Compound & Symmetry & Theory & Magnetic moment per atom [μB per atom] \\
\hline
Mn2Ag3O8 & C2/m & r²SCAN & 0.1 \\